With PBEsol, we obtain for CuAu-ordered copper aluminum sulfide a lowest optical phonon frequency at Γ (imaginary shown as negative) of 97.80 1/cm, a lattice thermal conductivity (κxx + κyy + κzz)/3 at 300 K of 11.79 W/m·K, a κph(300 K) perpendicular to the c axis of 12.76 W/m·K, a c-axis phonon thermal conductivity κph at T = 300 K of 9.836 W/m·K and a mean phonon thermal conductivity κph at 300 K, excluding phonon-isotope scattering of 11.88 W/m·K.
Calculations on Ba2ZrPdO6 (space group Fm-3m) with PBEsol+DMFT yield a maximum PM-phase persistent d-shell moment of 0.000 μB and a max. d-shell μ_inst of 1.103 μB.
Calculations on BiCa4Se2I (space group I4/mmm) with PET-OMat-S (machine-learned potential) yield a formation energy of -1.5 eV atom⁻¹.
Calculations on Ca3Cd2Cu2As4 (space group P-3m1) (on the lattice of Ca3Mg2Cu2As4) with HLE17 yield a calculated band-gap energy of 0.6 eV.
Calculations on PbZnP2 (space group I-42d) (under biaxial strain of +2% in the (001) plane) with PBEsol (remark: without LO-TO splitting) yield a highest-frequency Γ mode without LO–TO splitting of 324 1/cm.
With r²SCAN, we obtain for Cd2SiS4 (space group I-42m) (on the lattice of Hg2SiS4) (remark: without LO-TO splitting) a highest-frequency Γ mode without LO–TO splitting of 525 1/cm.
With SevenNet-l3i5 (machine-learned potential), we obtain for Pb2SiS4 (space group P21/m) (remark: without LO-TO splitting) a highest-frequency Γ mode without LO–TO splitting of 511 1/cm.
With SevenNet-0 (machine-learned potential), we obtain for InY5 (space group P4/mmm) (remark: without LO-TO splitting) a highest-frequency Γ mode without LO–TO splitting of 116 1/cm.
With r²SCAN, we obtain for Sn2Ni (space group Fm-3m) a λep of 0.260 and an average distance an electron travels between collisions at 300 K of 15.32 nm.
With rSCAN, we obtain for Be2Na2PAs (space group P-6m2) a volume of 18 A^3/atom.
With r²SCAN, we obtain for SnCdSiO5 (space group C2/c) (remark: without LO-TO splitting) a highest-frequency Γ mode without LO–TO splitting of 958 1/cm.
Calculations on Cu3La2Ge (space group Pmm2) with OFR2 yield a mean density of states in a window of roughly ±0.2 eV centred on EF of 0.583 states/eV per atom.